DFT results

Task: estimate the r²SCAN+SOC result for the (100) surface of β-MoB (space group Cmcm) (7.8 Å film).
Answer: electron work function 4.37 eV